GLLB-SC run on AlB3N4 in P-4m2 finished: calculated minimum direct energy gap = 5.697 eV